Computed values

## RuSi2Sr in #11
r2SCAN meta-GGA results
ε_2 at 0.5 eV excluding the intraband (Drude) term: 40
ε_2 at 0.75 eV excluding the intraband (Drude) term: 24
ε_2 at 1 eV excluding the intraband (Drude) term: 16
ε_2 at 1.25 eV excluding the intraband (Drude) term: 14
ε_2 at 1.5 eV excluding the intraband (Drude) term: 12
ε_2 at 2 eV excluding the intraband (Drude) term: 13

## Ba2Bi6Pd in #164
r2SCAN+rVV10 results
ε_2 at 0.5 eV excluding the intraband (Drude) term: 95
ε_2 at 0.75 eV excluding the intraband (Drude) term: 66
ε_2 at 1 eV excluding the intraband (Drude) term: 50
ε_2 at 1.25 eV excluding the intraband (Drude) term: 31
ε_2 at 1.5 eV excluding the intraband (Drude) term: 26
ε_2 at 2 eV excluding the intraband (Drude) term: 19

## IrNb in #51
r2SCAN meta-GGA results
ε_2 at 0.5 eV excluding the intraband (Drude) term: 139
ε_2 at 0.75 eV excluding the intraband (Drude) term: 69
ε_2 at 1 eV excluding the intraband (Drude) term: 38
ε_2 at 1.25 eV excluding the intraband (Drude) term: 27
ε_2 at 1.5 eV excluding the intraband (Drude) term: 24
ε_2 at 2 eV excluding the intraband (Drude) term: 25

## Ir7La2 in #166
r2SCAN meta-GGA results
ε_2 at 0.5 eV excluding the intraband (Drude) term: 125
ε_2 at 0.75 eV excluding the intraband (Drude) term: 64
ε_2 at 1 eV excluding the intraband (Drude) term: 49
ε_2 at 1.25 eV excluding the intraband (Drude) term: 43
ε_2 at 1.5 eV excluding the intraband (Drude) term: 43
ε_2 at 2 eV excluding the intraband (Drude) term: 32

## Pt2Sn in Pnma
r2SCAN meta-GGA results
ε_2 at 0.5 eV excluding the intraband (Drude) term: 53
ε_2 at 0.75 eV excluding the intraband (Drude) term: 43
ε_2 at 1 eV excluding the intraband (Drude) term: 30
ε_2 at 1.25 eV excluding the intraband (Drude) term: 33
ε_2 at 1.5 eV excluding the intraband (Drude) term: 28
ε_2 at 2 eV excluding the intraband (Drude) term: 17

## GeNbRh2 in #139
r2SCAN meta-GGA results
ε_2 at 3 eV excluding the intraband (Drude) term: 23
ε_2 at 5 eV excluding the intraband (Drude) term: 12

## Mg8Ga3Sn2 in Cmmm
r2SCAN meta-GGA results
ε_2 at 3 eV excluding the intraband (Drude) term: 20
ε_2 at 5 eV excluding the intraband (Drude) term: 2.9

## Au2SrY2 in #127
r2SCAN meta-GGA results
ε_2 at 0.5 eV excluding the intraband (Drude) term: 77
ε_2 at 0.75 eV excluding the intraband (Drude) term: 41
ε_2 at 1 eV excluding the intraband (Drude) term: 33
ε_2 at 1.25 eV excluding the intraband (Drude) term: 29
ε_2 at 1.5 eV excluding the intraband (Drude) term: 21
ε_2 at 2 eV excluding the intraband (Drude) term: 11

## Au3Cu2Pd3 in #47
r2SCAN meta-GGA results
ε_2 at 3 eV excluding the intraband (Drude) term: 11
ε_2 at 5 eV excluding the intraband (Drude) term: 4.9

## BrEu2P in #166
r2SCAN+rVV10 results
ε_2 at 0.5 eV excluding the intraband (Drude) term: 14
ε_2 at 0.75 eV excluding the intraband (Drude) term: 12
ε_2 at 1 eV excluding the intraband (Drude) term: 6.9
ε_2 at 1.25 eV excluding the intraband (Drude) term: 3.7
ε_2 at 1.5 eV excluding the intraband (Drude) term: 2.6
ε_2 at 2 eV excluding the intraband (Drude) term: 2.9

## AlGe in #8
r2SCAN meta-GGA results
ε_2 at 0.5 eV excluding the intraband (Drude) term: 4.5
ε_2 at 0.75 eV excluding the intraband (Drude) term: 11
ε_2 at 1 eV excluding the intraband (Drude) term: 8.3
ε_2 at 1.25 eV excluding the intraband (Drude) term: 6.4
ε_2 at 1.5 eV excluding the intraband (Drude) term: 6.6
ε_2 at 2 eV excluding the intraband (Drude) term: 11

## Be5Zr in #191
r2SCAN meta-GGA results
ε_2 at 0.5 eV excluding the intraband (Drude) term: 45
ε_2 at 0.75 eV excluding the intraband (Drude) term: 32
ε_2 at 1 eV excluding the intraband (Drude) term: 28
ε_2 at 1.25 eV excluding the intraband (Drude) term: 23
ε_2 at 1.5 eV excluding the intraband (Drude) term: 19
ε_2 at 2 eV excluding the intraband (Drude) term: 18

## ReAl6 in Cmcm
r2SCAN meta-GGA results
ε_2 at 0.5 eV excluding the intraband (Drude) term: 26
ε_2 at 0.75 eV excluding the intraband (Drude) term: 30
ε_2 at 1 eV excluding the intraband (Drude) term: 22
ε_2 at 1.25 eV excluding the intraband (Drude) term: 21
ε_2 at 1.5 eV excluding the intraband (Drude) term: 24
ε_2 at 2 eV excluding the intraband (Drude) term: 30

## MgPt2Zr in #225
r2SCAN meta-GGA results
ε_2 at 3 eV excluding the intraband (Drude) term: 7.6
ε_2 at 5 eV excluding the intraband (Drude) term: 13

## Al3Pd2 in #139
r2SCAN meta-GGA results
ε_2 at 0.5 eV excluding the intraband (Drude) term: 34
ε_2 at 0.75 eV excluding the intraband (Drude) term: 30
ε_2 at 1 eV excluding the intraband (Drude) term: 26
ε_2 at 1.25 eV excluding the intraband (Drude) term: 20
ε_2 at 1.5 eV excluding the intraband (Drude) term: 13
ε_2 at 2 eV excluding the intraband (Drude) term: 22

## CuIn3Pd12 in #123
r2SCAN meta-GGA results
ε_2 at 0.5 eV excluding the intraband (Drude) term: 151
ε_2 at 0.75 eV excluding the intraband (Drude) term: 63
ε_2 at 1 eV excluding the intraband (Drude) term: 31
ε_2 at 1.25 eV excluding the intraband (Drude) term: 24
ε_2 at 1.5 eV excluding the intraband (Drude) term: 26
ε_2 at 2 eV excluding the intraband (Drude) term: 19